Computed values

La2MgCu3 [P-3m1]
functional: r²SCAN
CIELAB lightness L*: 81
CIELAB a*: -3
colour coordinate b*: 9
C* (CIELAB color): 9

KZnMnBr5 [C2/c]
functional: r2SCAN+U+rVV10
hole effective mass at 2 degrees from the crystallographic c direction: 2.9 mₑ
hole effective mass at 2° from the a* axis: 14 mₑ
m*h,b: 27 mₑ

VS2 [P-6m2]
functional: r2SCAN+rVV10
maximum local spin magnetic moment μ_spin within a sphere: 0.92 Bohr magnetons

Ca2ZrVO6 [P21/c]
functional: r2SCAN+U
Curie temperature: 19 K
mean-field ordering temperature: 27 K
paramagnetic Curie temperature θp: 27 K
energy span of the magnon dispersion: 32 meV
Dsw: 52 meV Å²
exchange stiffness A: 0.18 pJ/m

orthorhombic LaCu6
functional: r²SCAN
DOS at the Fermi level: 0.43 per eV per atom

C8H6EuNO8 [P-1]
functional: r2SCAN+rVV10
slope of Eg versus pressure: 18.1 meV/GPa
calculated bandgap volume deformation potential αV: -0.20 eV
calculated dE_g^dir/d ln V: -0.17 eV
volume scaling exponent of the magnetic moment: 0.01
B: 10.8 GPa

Sc8MgC4 [C2/m]
functional: r²SCAN
scandium 3d occupation number per atom: 1.8
band center ε_3d − EF of occupied Sc states: -1.90 eV
carbon 2p occupation number per atom: 3.6
band center ε_2p − EF of occupied C states: -2.47 eV

Tl2YAcSe4 [P2/m]
functional: r2SCAN+rVV10 shifted to the HSE06 gap
index of refraction along b at a wavelength of 589 nm: 2.87
n (E ∥ a, λ = 589 nm): 2.88
refractive index along c* at a wavelength of 589 nm: 2.95